Computed values

crystal; space group; case; functional; remark; result
monoclinic InGaZnO4; No. 10; Hf incorporated on the In sublattice neighboring interstitial O (Hf_In–O_i), Ga and Zn ordered in rows, charge +1, on the In site with 6 O at 2.17 to 2.23 Å and the O site with 1 Ga at 1.94 Å and 3 In at 2.21 to 2.23 Å; DFT (r2SCAN); such values missed their lab check, which had only other elements; "Ga 2p XPS binding energy shift from the pristine host (initial-state approximation, one atom 3.0 Å away from the defect center) 0.25 eV; initial-state In 3d core-level binding-energy shift relative to the perfect crystal, averaged over 2 atoms 3.1 Å from the defect center 0.18 eV; Zn 2p XPS binding energy shift from the pristine host (initial-state approximation, one atom 3.2 Å away from the defect center) 0.25 eV; initial-state Zn 2p core-level binding-energy shift relative to the perfect crystal, averaged over 2 atoms 3.9 Å from the defect center 0.40 eV; Ga 2p XPS binding energy shift from the pristine host (initial-state approximation, one atom 6.3 Å away from the defect center) 0.55 eV"
beta-Ga2O3; C2/m; Sn on Ga's site next to a vacancy of Ga, charge -2, on the Ga site with 4 O at 1.84 to 1.87 Å; DFT (r2SCAN); such values missed their lab check, which had only other elements; "initial-state Ga 2p core-level binding-energy shift relative to the perfect crystal, averaged over 4 atoms 2.9 Å from the defect center -0.58 eV; initial-state Ga 2p core-level binding-energy shift relative to the perfect crystal, averaged over 3 atoms 3.4 Å from the defect center -0.55 eV; initial-state Ga 2p core-level binding-energy shift relative to the perfect crystal, averaged over 2 atoms 5.0 Å from the defect center -0.86 eV"
wurtzite GaN; -; Mg incorporated on the Ga sublattice (MgGa), charge -1; DFT (r2SCAN); such values missed their lab check, which had only other elements; initial-state Ga 2p core-level binding-energy shift relative to the perfect crystal, averaged over 11 atoms 3.2 Å from the defect center -0.48 eV
CuAu-I ordered In0.5Ga0.5As; -; C incorporated on the As sublattice neighboring C incorporated on the As sublattice (CAs–CAs), In and Ga in alternate (001) planes (the real alloy is mostly random), charge +2; DFT (r2SCAN); "such values missed their lab check, which had only other elements; one k-point can split like atoms by about 0.3 eV"; Ga 2p XPS binding energy shift from the pristine host (initial-state approximation, one atom 5.7 Å away from the defect center) 0.82 eV
zinc-blende GaAs; F-43m; Si on Ga's site next to interstitial H, charge 0; DFT (r2SCAN); "such values missed their lab check, which had only other elements; one k-point can split like atoms by about 0.3 eV"; "initial-state Ga 2p core-level binding-energy shift relative to the perfect crystal, averaged over 3 atoms 3.0 Å from the defect center -0.02 eV; initial-state Ga 2p core-level binding-energy shift relative to the perfect crystal, averaged over 5 atoms 4.3 Å from the defect center 0.04 eV"
zinc-blende GaP; F-43m; interstitial Ga, charge +1; DFT (r2SCAN); such values missed their lab check, which had only other elements; "Ga 2p XPS binding energy shift from the pristine host (initial-state approximation, one atom 0.0 Å away from the defect center) -0.09 eV; initial-state Ga 2p core-level binding-energy shift relative to the perfect crystal, averaged over 4 atoms 2.6 Å from the defect center 0.63 eV; initial-state P 2p core-level binding-energy shift relative to the perfect crystal, averaged over 6 atoms 2.8 Å from the defect center 0.53 eV; initial-state Ga 2p core-level binding-energy shift relative to the perfect crystal, averaged over 5 atoms 4.5 Å from the defect center 0.27 eV"